- the gas-phase ligand exchange Ir(EtCp)(chd) + Al(CH3)3 → Ir(CH3)(chd) + Al(EtCp)(CH3)2, chd: 1,3-cyclohexadiene: ωB97X-D3(BJ) Ir-C distance (reacting bond in the first reactant) 2.19 Å, Ir-C Mayer bond order (reacting bond in the first reactant) 2.12, Hirshfeld charge on the Ir in the first reactant 0.15 e, Al-C distance (reacting bond in the second reactant) 1.96 Å, Al-C Mayer bond order (reacting bond in the second reactant) 1.05, Hirshfeld charge on the Al in the second reactant 0.59 e
- product complex of the gas-phase ligand exchange Ir(C2H4)2Cp + Al(CH3)3 → Ir(C2H4)2(CH3) + Al(CH3)2Cp, 2S+1 = 1: ωB97X-D3(BJ) Ir-C distance (bond that the reaction breaks) 2.22 Å, Ir-C Mayer bond order (bond that the reaction breaks) 0.87, Al-C distance (bond that the reaction breaks) 2.80 Å, Al-C Mayer bond order (bond that the reaction breaks) 0.13, Ir-C distance (bond that the reaction forms) 2.08 Å, Ir-C Mayer bond order (bond that the reaction forms) 0.95
- the reactant complex of the gas-phase protolysis Ir(MeCp)(cod) + HCOOH → Ir(HCOO)(cod) + MeCpH, singlet; MeCpH: 1-methylcyclopentadiene, cod: 1,5-cyclooctadiene: ωB97X-D3(BJ) Ir-C distance (bond that the reaction breaks) 2.20 Å, Ir-C Mayer bond order (bond that the reaction breaks) 1.95, H-O distance (bond that the reaction breaks) 0.99 Å, H-O Mayer bond order (bond that the reaction breaks) 0.85, Ir-O distance (bond that the reaction forms) 3.49 Å, Ir-O Mayer bond order (bond that the reaction forms) 0.00
- gaseous Ir(CO)(PH3), name: carbonyl(phosphine)iridium: ωB97X-D3(BJ) Ir-C distance 1.883 Å, Ir-P distance 2.299 Å, C-Ir-P angle 178 degrees